First-principles data

hybrid DFT (HSE06) predicts that the Nb–vacancy complex (Nb_Zr–V_O) in baddeleyite (zirconia) (charge +2, spin 1/2, on the O site with 3 Zr at a mean 2.09 Å, about C1 symmetry, nucleus: Zr with 6 O at 2.04 to 2.24 Å, 3.57 Å from the atom with the most spin) (remark: hardly checked against measurements for such a metal; the isotropic part lacks core polarization) has an axial hyperfine parameter b of ⁹¹Zr (defined by A∥ = a + 2b) of -2.26 MHz.